First-principles data

We ran r2SCAN on Ge on La's site next to a vacancy of O in hexagonal La2O3 [P-3m1] (in its lowest form at each charge) (remark: not checked against measurements) and found that its lowest of the three principal elastic dipole components, charge -1, Fermi level pinned to the VBM (positive = lattice dilation) is 1.9 eV, its intermediate principal component of the defect elastic dipole in charge state -1, Fermi energy at the valence-band maximum, positive for a defect that expands the host is 4.8 eV and its largest elastic dipole eigenvalue at charge -1, Fermi energy at the valence-band maximum (positive if the lattice expands) is 6.5 eV.
When the reaction aniline → C6H6N(CH3)* + H* (in which the surface's O-C bond parts, with what it took from the surface in brackets) on (101) face of α-cristobalite (SiO2) bearing 4.9 OCH3 groups per square nanometer (1.63 nm² supercell, gas pressure 10 Pa) is calculated with transition-state theory on r2SCAN+rVV10 (remark: this method missed its lab check on sticking probabilities; a product has no bond to the surface, and might desorb; with estimated vibrations), the log10(r_net / s⁻¹) per site at 150 °C, competing reactions neglected is -28.2, the log10(r_net / s⁻¹) per site at 250 °C, competing reactions neglected is -23.3, the log10(r_net / s⁻¹) per site at 350 °C, competing reactions neglected is -19.9 and the log10(r_net / s⁻¹) per site at 450 °C, competing reactions neglected is -17.4.